First-principles data

Formula	Space group	Case	Theory	Remark	Result
Zr2FeRh	Cmmm, no. 65	-	mBEEF	-	average DOS within approximately ±0.2 eV of the Fermi level 0.564 states/eV per atom; spin polarization near E_F 27.51 %; largest on-site spin moment 1.757 Bohr magnetons
SrV2MoO8	C2/m, no. 12	-	DFT-PBEsol	doubtful: it relaxed to a cell whose proportions differ from the given one's by over 8%	magnetic moment 0.14 Bohr magnetons per atom
C12H12CrO6	R3, no. 146	1.5 GPa	PBEsol+DMFT	-	theoretical E_g 3.46 eV
VNbO5	P4/nmm, no. 129	+0.75% [100] uniaxial strain	r2SCAN+D3(BJ)	-	volume per atom 13.1 Å^3/atom
Sr2IrGa2	C2/m, no. 12	-	GAM	-	volume per atom 27.2 Å^3/atom
CrRh4CuAl2	P4/mmm, no. 123	-	SevenNet-l3i5 (machine-learned potential)	-	lowest q = 0 optical phonon frequency ν_opt (minus sign if imaginary) 105.3 cm^-1
SnPb3STe3	P3m1, no. 156	-	DFT-r2SCAN	doubtful: this method may have relaxed the cell to another structure than the given one	electron band mass 0.90 mₑ
In7P3AsSb3	Imm2, no. 44	-	OFR2	-	average DOS within approximately ±0.4 eV of the Fermi level 0.486 states/eV per atom